Simulation summary

Calculations on As<sub>4</sub>Ge<sub>2</sub>MgZn in I-4 with PBEsol+D3(BJ) yield a direction-averaged hole mass m<sub>h</sub> (harmonic mean) of 0.084 m₀, an arithmetic mean of the Voigt and Reuss shear moduli of 30.49 GPa, a modulus of elasticity (Hill average) of 79.76 GPa, a highest Γ-point phonon frequency of the simulation cell of 326.9 1/cm, a mixing energy relative to MgGeAs<sub>2</sub> and ZnGeAs<sub>2</sub> in the I-42d structure of 10.13 meV/atom and an isotropic Poisson ratio (VRH) of 0.308. Calculations on Al<sub>3</sub>Ga<sub>3</sub>InP<sub>4</sub>Sb<sub>3</sub> in Cm with r²SCAN yield a direction-averaged hole mass m<sub>h</sub> (harmonic mean) of 0.311 m₀, a highest Γ-point phonon frequency of the simulation cell of 424.9 1/cm and a mixing energy relative to InGa<sub>6</sub>P<sub>4</sub>Sb<sub>3</sub> and InAl<sub>6</sub>P<sub>4</sub>Sb<sub>3</sub> in the Cm structure of 2.026 meV/atom. Calculations on RbPCl3F in P1 with PBEsol (remark: doubtful) yield a direction-averaged hole mass m<sub>h</sub> (harmonic mean) of 3.851 m₀. With r²SCAN+rVV10, we obtain for ClHPbSe in C2/m a direction-averaged hole mass m<sub>h</sub> (harmonic mean) of 0.713 m₀ and a highest Γ-point phonon frequency of the simulation cell of 2386 1/cm.